Computed values

r2SCAN+rVV10 gives the reaction O-Zr(NEtMe)3* + NH3 → O-Zr(NH2)(NEtMe)2* + HNEtMe (co-reactant's ligand exchange; following O-H* + Zr(NEtMe)4 → O-Zr(NEtMe)3* + HNEtMe; the grafted Zr is bonded to one O and one OH of the surface) on α-cristobalite SiO2(101) with 4.9 single silanols per nm² (1.63 nm² cell) a new Zr-N bond length in the product of 2.07 angstrom and a new H-O bond length in the product of 0.99 angstrom.